Compound	Symmetry	Case	Functional	Remark	Result
gas-phase dissociation Si(CH2tBu)F3⁻ → Si(CH2tBu)F2 + F⁻	-	-	ωB97M-V//ωB97X-D3(BJ)	not checked against measurements; the ion is at best metastable; a dipole-bound anion wouldn't show in this basis	dissociation energy D_0 2.84 eV
thermal ALD cycle Ru(PF3)5/purge/O2/purge/H2/purge for Ru growth on Ru(0001)	-	doses: 10 Pa for 2 s then 100 Pa for 10 s then 100 Pa for 10 s, with 5 s purges	a mean-field microkinetic model on optB88-vdW//rev-vdW-DF2 (worse than guessing on published processes)	this model missed its lab check; no growth of Ru, with solid RuO2 favoured; that may be false, as this functional puts deposition too far uphill	net growth per cycle of ruthenium at a deposition temperature of 100 °C 0.00 atoms/nm²
SiC	P63mc	interstitial H at the stacking fault (4,1) on (0001), 4H polytype, Zhdanov numbers counted towards the Si face, charge +1, relative to its lowest site in the bulk on the polar fault's lower-energy side	r2SCAN (VASP)	not checked against measurements; uncertain by about 0.005 eV from the potential step across the fault	site energy E_site for a position adjacent to 1 C and offset 4.6 Å from the middle of the fault toward the cation-polar face 0.129 eV; site energy E_site for a position adjacent to 1 C and offset 8.3 Å from the middle of the fault toward the cation-polar face 0.096 eV; relative energy of the site coordinated by 1 C, 8.5 Å from the fault centre towards the anion-terminated face 0.002 eV; relative energy of the site coordinated by 1 C, 10.5 Å from the fault centre towards the anion-terminated face 0.009 eV
reaction Ir(C2H4)2(acac)(g) + 3 NH3(g) → Ir(s) + 2 C2H4(g) + 3 HCN(g) + 2 CO(g) + 13/2 H2(g)	-	acac: acetylacetonate	ωB97M(2) with measured sublimation enthalpies	the same calculation in ωB97M-V missed its lab check	ΔrH(298 K) 7.64 eV
Ni–Pb pair (neutral atoms, isolated)	-	lowest electronic state found, relative to the separate atoms	scalar-relativistic r2SCAN	not checked against measurements; lacks spin-orbit coupling, which matters here	pair potential V(r) at r = 1.6 Å 10.80 eV; pair potential V(r) at r = 1.8 Å 2.400 eV; pair potential V(r) at r = 2 Å -0.898 eV; pair potential V(r) at r = 2.2 Å -2.047 eV
adsorbed Ta atom on the Si termination of C40 TaSi2(10-10)	-	top atoms shifted to the lowest form found in the cut's own cell	GGA-PBEsol	the same calculation in r2SCAN missed its lab check on pure metals' adatoms; its lowest form is Ta on Si's site plus Si adatom; a lower path may exist; this form of the face wouldn't be stable in equilibrium	energy barrier to migration at right angles to [010] 2.20 eV; Q⊥ (E_f + Em) for diffusion perpendicular to [010], stoichiometric crystal at 300 °C 3.75 eV; saddle-point energy for hopping across [010], referenced to the unreconstructed defect 1.70 eV
monoclinic InGaZnO4	P2/m	nitrogen diffusing interstitially, with its cations ordered, path: the lowest for long-range travel along one line, charge -1	GGA-PBEsol	a rival form or path lies close; not checked against measurements	ΔVm (> 0 if the migration barrier rises under compression) -0.3 Å^3; ∂Em/∂ε_biax in the (001) plane, tensile strain positive 109 meV/%; strain derivative of the migration barrier for uniaxial stress along [100] (tensile strain positive) 20 meV/%
dissociation of adsorbed MoH2 into adsorbed MoH and H on Mo(321)	-	-	optB88-vdW//rev-vdW-DF2	the same calculation in rev-vdW-DF2 missed its lab check	activation energy (Ea) relative to the adsorbed reactant state 0.18 eV